Computed values

We ran DFT-LDA on AlBAs2 (P-4m2) and found that its calculated bandgap energy is 0.6 eV.
We ran HSE06 hybrid DFT on a Cu-on-Fe substitution in Co2FeAl (Fm-3m, No. 225) (1 in every 8 substituted) (remark: doubtful: it includes the strain energy of another functional's geometry) and found that its substitution energy E_sub is 1.6 eV.
We ran r2SCAN meta-GGA on a neutral O vacancy (site 5 of 8) in CaLa3Fe4O12 (Pm) (40-atom cell, from the pure elements) and found that its formation energy E_f is 3.4 eV.
When the (010) surface plane of Ba2IrPdIn4 (Amm2, No. 38) (11.3 Å thin film) is calculated with r2SCAN+SOC (remark: doubtful: it includes the strain energy of another functional's geometry), the surface energy is 0.9 J/m².
When VCr5 (Cmmm, No. 65) is calculated with r2SCAN meta-GGA, the calculated bandgap energy is 0.0 eV.
When an ultrathin sheet of FeC6Sn2N6 (P-3, No. 147) (1-layer) is calculated with revTPSS, the IP is 5.5 eV.
When a Rh-on-Ta substitution in tantala (Ta2O5) (Cmmm, No. 65) (1 in every 12 substituted) is calculated with DFT (PBEsol), the M_tot per cell is 2 Bohr magnetons and the largest single-site spin moment (m_max) is 0.666 Bohr magnetons.
We ran HSE06 hybrid DFT on the (100) surface of TaW (P-1) (10.5 Å film) (remark: doubtful: it includes the strain energy of another functional's geometry) and found that its surface energy is 3.5 J/m².
When a neutral B interstitial in Nb3WS8 (Cm) (36-atom cell) is calculated with r2SCAN+rVV10, the average DOS within approximately ±0.4 eV of the Fermi level is 0.372 states/eV per atom.
We ran DFT (PBEsol) on Ti2ZnAl (P4/mmm, No. 123) and found that its lowest zone-centre optic mode frequency (negative when imaginary) is 161.2 cm-1.
When Ti2PtPdGa2 (P-6m2, No. 187) is calculated with DFT (PBEsol), the bulk modulus B0 is 170 GPa.
We ran DFT (PBEsol) on the (11-20) surface of BeZnTe2 (P3m1) (10.3 Å film) and found that its CBM depth below vacuum is 3.4 eV.
When an ultrathin sheet of GeSbTe3 (R-3, No. 148) (1-layer) is calculated with HSE06+D3, the mean nearest-neighbour (NN) spacing is 2.648 angstrom, the height difference Δz between the highest and lowest atoms is 3.941 angstrom and the cell length a is 7.222 angstrom.
We ran DFT (PBEsol) on Pt2FeNi2Si2 (C2/m, No. 12) and found that its average DOS within approximately ±0.4 eV of the Fermi level is 0.755 states/eV per atom, its spin polarization near the Fermi level is -33.42 %, its shear modulus (VRH average) is 70.02 GPa, its VRH-averaged elastic modulus E is 188.9 GPa, its maximum zone-centre phonon frequency ω_max of the modelled cell is 371.8 cm-1 and its largest single-site spin moment (m_max) is 1.880 Bohr magnetons.
When Cs2HOCl (P21/m, No. 11) is calculated with MACE-MPA-0 (machine-learned potential), the bulk modulus B0 is 13 GPa.
When a neutral Hf antisite on the Sc site (site 2 of 4) in MgSc6HfO12 (C2, No. 5) (40 atoms per supercell) is calculated with r2SCAN meta-GGA, the M_tot per cell is 1 Bohr magnetons and the largest single-site spin moment (m_max) is 0.192 Bohr magnetons.